DFT results

Task: estimate the DFT (PBE) result for LaFe5Sn in P63/mmc.
Answer: magnetic moment per atom 1.49 μB per atom

Q: What does DFT (LDA) give for ZrTiCrN3 in P3m1 (on the lattice of ZrTiMoN3)?
A: The magnetic moment per atom is 0.34 μB per atom.

Q: What does DFT (LDA) give for MoV3Se8 in C2/m (-2.4% biaxial strain in the (001) plane)?
A: The magnetic moment per atom is 0.19 μB per atom.

Task: estimate the PBE+U result for magnesiochromite (magnesium chromite) (at the lattice parameters of MgTi2O4).
Answer: magnetic moment per atom 0.86 μB per atom

Q: What does WC give for Heusler Co2MnSi in Fm-3m (shear strain of +2.25% between the [110] and [001] directions)?
A: The magnetic moment per atom is 1.25 μB per atom.
Experimentally, unstrained Co2MnSi (Fm-3m) has a saturation moment per atom of 1.27 μB.

Task: estimate the DFT (PBEsol) result for CeAl4 in I4/mmm.
Answer: magnetic moment per atom 0.12 μB per atom

Task: estimate the DFT (PBEsol) result for FeGeSi in Cmmm.
Answer: magnetic moment per atom 0.33 μB per atom

Task: estimate the DFT (PBEsol) result for LiTiV2O6 in Cm (-2.4% biaxial strain in the (100) plane).
Answer: magnetic moment per atom 0.30 μB per atom

Task: estimate the PBE+U result for Ba2CoGaF9 in P21.
Answer: magnetic moment per atom 0.23 μB per atom

Task: estimate the PW91 result for W2CoAl5 in P4/mmm (+1.5% uniaxial strain along [100], other dimensions held).
Answer: magnetic moment per atom 0.20 μB per atom

Q: What does PBE+U give for Eu12Co6Pb in Im-3?
A: The magnetic moment per atom is 4.33 μB per atom.

Q: What does DFT (PBEsol) give for Co3Ag3Al2 in Fmmm?
A: The magnetic moment per atom is 0.32 μB per atom.

Q: What does DFT (r2SCAN) give for La3Mn5SnO14 in P321?
A: The magnetic moment per atom is 0.87 μB per atom.

Q: What does BLYP give for Sc7V in P-6m2?
A: The magnetic moment per atom is 0.21 μB per atom.

Q: What does DFT (PBE) give for FeZn5Te6 in P3m1?
A: The magnetic moment per atom is 0.31 μB per atom.

Q: What does PW91 give for YMnAl in P4/nmm (on the lattice of YMnSi)?
A: The magnetic moment per atom is 0.68 μB per atom.